Simulation summary

| compound | symmetry | system | method | remark | result |
|---|---|---|---|---|---|
| MnIr3Al4 | Pmmm | (0 1 1)-oriented surface, half a plane of MnAl termination above IrAl | r2SCAN meta-GGA | - | average surface energy of the two slab faces 2.13 J/m2; directionally averaged mean tensile surface stress f 1.3 N/m |
| Ti2FePtSb2 | I-42d | Se-for-Sb substitution | r2SCAN with HSE06 band edges | further charges may be stable | donor level (1+/0) above E_v 1.51 eV; donor level (1+/0) below E_c 0.08 eV |
| CeCuSb2 | P4/nmm | (1 0 0)-oriented surface, CeCuSb2 termination above CeCuSb2 | r2SCAN meta-GGA | - | sphere-integrated magnetisation of the outermost cerium atoms 1.02 μB |
| MoN | P6_3/mmc | dilute-limit Co incorporation | r2SCAN meta-GGA | it replaces Mo | enthalpy of solution at saturation 0.65 eV; ΔV on adding the solute -1.6 Å³ per solute atom; magnetic moment m of the solute 2.0 μB |
| HfTe | P-6m2 | (21-31)-oriented surface, Hf termination above Te and, on the other side, Te termination above Hf | r2SCAN meta-GGA | - | average surface energy of the two slab faces 0.87 J/m2; directionally averaged mean tensile surface stress f 1.4 N/m |
| MgNiGe | Pnma | (1 0 0)-oriented surface, 2 Mg termination above Ni | r2SCAN meta-GGA | - | work function 3.43 eV |
| C5H6O6U | P2_1/c | (0 1 1)-oriented surface, O termination above half a plane of O and H | r2SCAN+rVV10 | - | height of occupied surface states above the valence-band maximum (VBM) 1.32 eV; bulk CBM minus lowest unoccupied surface-state energy 0.17 eV; mean of the two principal surface stresses (tension positive) 0.3 N/m |
| In2Te2Se | Cc | Te on the In site, 4a site at (0.05, 0.26, 0.51) | r2SCAN+rVV10 with HSE06 band edges | - | triple acceptor level (2−/3−) above E_v 1.66 eV; triple acceptor level (2−/3−) below E_c 0.03 eV |
| Ba8RhPtAu2 | P2/m | (0 0 1)-oriented surface, 2 Au termination above 2 Ba and, on the other side, 2 Ba termination above 2 Ba and RhPt | r2SCAN meta-GGA | - | average surface energy of the two slab faces 0.49 J/m2; directionally averaged mean tensile surface stress f 0.0 N/m |
| monoclinic CuNb2O6 | P21/c | (010) surface, ending in half a plane of Cu over O, O, Nb, O, O, Nb, O, O, Cu and O | r2SCAN meta-GGA | - | surface formation energy 1.02 J/m2 |
| Al3TiN4 | Pm-3m | (2 1 0)-oriented surface, TiN (out of AlTiN2) termination above Al2N2 and, on the other side, AlN (out of AlTiN2) termination above Al2N2 | r2SCAN meta-GGA | - | average surface energy of the two slab faces 2.20 J/m2; directionally averaged mean tensile surface stress f 2.5 N/m |
| monoclinic HfO2 | - | Sn–Cu defect pair (Sn_{Hf}–Cu_{i}) | PBE0 | some electrons of Sn_Hf–Cu_i(-3) may be the host's own; the host may rearrange around Sn_Hf–Cu_i(-3) | pair binding energy (Sn_{Hf} (q = -2) + Cu_{i} (q = -1) -> (Sn_{Hf}-Cu_{i}) (q = -3), energy cost of separating the pair) 0.19 eV |